DFT results

At the RPA@r²SCAN level, MgHfN2 (I41/amd) shows a formation energy from the elements of -1.60 eV per atom.
According to DFT-LDA, AgNbS3 (P21/m) (remark: doubtful: it includes the strain energy of another functional's geometry) has a formation energy from the elements of -0.76 eV per atom.
At the DFT (PBEsol) level, Y3Pt2In3 (P-62m) shows a formation energy from the elements of -0.91 eV per atom.
At the WC level, MgZnSn2As4 (Aem2, orthorhombic) (remark: doubtful: it includes the strain energy of another functional's geometry) shows a formation energy from the elements of -0.16 eV per atom.
According to SevenNet-l3i5 (machine-learned potential), Na2MnI6 (Fm-3m, cubic) has a formation energy from the elements of -0.73 eV per atom.
At the r²SCAN+SOC level, Ba6MgLi (I4/mmm, tetragonal) shows a formation energy from the elements of 0.00 eV per atom.
At the HSE06 hybrid DFT level, LaAu2SbAs (P4/nmm, tetragonal) shows a formation energy from the elements of -0.64 eV per atom.
At the TM level, Ni2PdCuIn2 (P-6m2, hexagonal) (remark: doubtful: it includes the strain energy of another functional's geometry) shows a formation energy from the elements of -0.09 eV per atom.
According to DFT (PBEsol), HgGeS (Pmn21, orthorhombic) has a formation energy from the elements of -0.15 eV per atom.
At the MACE-MPA-0 (machine-learned potential) level, UGa (Cmmm) (started as Cmcm) shows a formation energy from the elements of 0.07 eV per atom.
As measured, HfSiO4 (hafnon (zircon structure), I41/amd) has a formation enthalpy of -2050.6 kJ/mol, or -3.5422 eV/atom (298 K, drop solution calorimetry). At the MACE-MPA-0+D3(BJ) (machine-learned potential) level, HfSiO4 (Pmmm, orthorhombic) shows a formation energy from the elements of -3.07 eV per atom.
At the DFT (PBEsol) level, Lu6O3N2 (C2/m, monoclinic) shows a formation energy from the elements of -2.30 eV per atom.
According to DFT (PBEsol), Sc4RhNi2Zn (R-3m, rhombohedral) has a formation energy from the elements of -0.58 eV per atom.
At the WC level, rutile TaO2 (P42/mnm, tetragonal) (remark: doubtful: it includes the strain energy of another functional's geometry) shows a formation energy from the elements of -2.64 eV per atom.
At the PET-OMat-S (machine-learned potential) level, Hf4PbC2Se (P-6m2, hexagonal) shows a formation energy from the elements of -0.92 eV per atom.
According to rVV10, C16H8S3 (P212121) (remark: doubtful: the cell isn't fully relaxed) has a formation energy from the elements of -0.02 eV per atom.